## gaseous Mg(NH2)(NHtBu), name: amido(tert-butylamido)magnesium
ωB97M-V//ωB97X-D3(BJ) results
Mg 3s AO contribution to the excess-electron MO (optimized anion): 51 %
N 2s AO contribution to the excess-electron MO (optimized anion): 6 %
added-electron orbital character not attributable to occupied free-atom shells (geometry-optimized anion): 38 %
r_rms of the extra electron's orbital in the relaxed anion: 2.9 Å